Li5BiO (space group F-43m), at 2 GPa by HSE06@PBE -> calculated electronic band gap 0.97 eV
ZrMoC2 (space group P4/mmm) by PBEsol (remark: without LO-TO splitting) -> ω_max(Γ) 686 cm⁻¹
ordered Cs0.5Rb0.5Ga3 (space group Cm) by PBEsol -> minimum first-shell coordination distance d_min of Rb 3.572 Å, longest Rb–neighbour distance in the first coordination sphere 4.135 Å
Hf2GeSiO8 (space group C2/m) by LDA -> calculated smallest direct gap 1.602 eV
Sn2GeSiO8 (space group C2) by PBE+D3 (remark: doubtful: it includes the strain energy of another functional's geometry) -> E_f -1.76 eV atom⁻¹
macedonite (lead titanate), +1.5% biaxial strain in the (100) plane, other dimensions held by mBJ -> calculated electronic band gap 2.27 eV
HgBa2CuO4 (space group P4/mmm), +3% biaxial strain in the (001) plane by r²SCAN -> atomic volume 18.9 Å³/atom
fcc nickel by PBE -> magnetic moment per atom 0.63 Bohr magnetons per atom; vs experiment: saturation moment per atom 0.6 μB (fcc)
L10 VIr (space group P4/mmm), +1.5% biaxial strain in the (001) plane, other dimensions held by PBEsol -> average DOS within approximately ±0.2 eV of the Fermi level 1.117 states/eV per atom, Fermi velocity averaged over the Fermi surface 4.266 10⁵ m/s, mean biaxial stress (tension positive) 9.253 GPa
Pb3HfSn2O9 (space group Cmmm) by r²SCAN -> calculated smallest direct gap 3.195 eV
Ta3B2Si (space group P-3m1), +2.4% uniaxial strain along [0001] by LDA -> calculated electronic band gap 0.00 eV
H3Cu2O3Cl (space group R-3m), +1.6% biaxial strain in the (10-10) plane by r²SCAN (remark: doubtful: the cell's symmetry or starting geometry may have kept it from a lower structure) -> average DOS within approximately ±0.4 eV of the Fermi level 0.410 states/eV per atom, strain energy 1.265 meV/atom, mean biaxial stress (tension positive) 1.409 GPa
B3Al2Sb5 (space group I-4m2), +1% biaxial strain in the (001) plane by PBE -> atomic volume 23.1 Å³/atom
Sc2InAlN4 (space group C2/m), +2.4% uniaxial strain along [100] by PBEsol (remark: doubtful: the k-points may have missed a band edge, or a crossing of bands) -> m_h* (harmonic average over directions) 0.605 m_0
Sr2CaMoO6 (space group I4/m) by r2SCAN+D3(BJ) (remark: without LO-TO splitting) -> ω_max(Γ) 815 cm⁻¹
BaCdAsF (space group P4/nmm), +1% uniaxial strain along [001] by rev-vdW-DF2 -> atomic volume 24.1 Å³/atom